Calculated properties

Q: What does HSE06 + spin-orbit coupling give for the Si0.6875Ge0.3125/Ge0.96875Sn0.03125 heterojunction, coherently strained to (001)-oriented Si0.0625Ge0.9375?
A: The conduction-band offset (Ge0.96875Sn0.03125 minus Si0.6875Ge0.3125) is 0.475 eV, the valence-band offset (Si0.6875Ge0.3125 minus Ge0.96875Sn0.03125) is -0.471 eV, the calculated E_g(Si0.6875Ge0.3125) is 0.607 eV and the calculated E_g(Ge0.96875Sn0.03125) is 0.610 eV.

Q: What does r²SCAN+rVV10 with HSE06 band edges give for the orthorhombic Sc2Te3(001)/tetragonal Pb2ZrTiO6(100) [perovskite (110)] heterojunction?
A: The valence-band offset (Sc2Te3 minus Pb2ZrTiO6) is 2.66 eV.

Task: estimate the r²SCAN+rVV10 with HSE06 band edges result for the cubic FeCo(110)/orthorhombic BaH2(100) contact (remark: this method failed a lab check: a barrier's change between two metals on one substrate).
Answer: Schottky barrier to the conduction band 1.21 eV and Schottky barrier to the valence band 2.67 eV

Task: estimate the HSE06 + spin-orbit coupling result for the AlSb/Al0.375Ga0.625Sb heterojunction, coherently strained to (001)-oriented InP0.6875Sb0.3125.
Answer: conduction-band offset (Al0.375Ga0.625Sb minus AlSb) -0.070 eV, valence-band offset (AlSb minus Al0.375Ga0.625Sb) -0.285 eV, calculated E_g(AlSb) 1.419 eV and calculated E_g(Al0.375Ga0.625Sb) 1.064 eV